Simulation summary

Within DD-PBE0 on HSE06 geometries, a defect pair of Fe on the Ga site and Li on the Ga site in gallium nitride (GaN) (charge -1, spin 3, about Cs symmetry, nucleus: Ga with 4 N at 1.93 to 1.95 Å, 3.19 Å from the atom with the most spin, mean of 2 alike) (remark: a state with opposed spins is lower; not HSE06's ground state; the isotropic part lacks core polarization) is found to have a ⁶⁹Ga isotropic hyperfine coupling of -9.79 MHz and an anisotropic part (A∥ − a_iso)/2 of the ⁶⁹Ga hyperfine interaction of 0.66 MHz.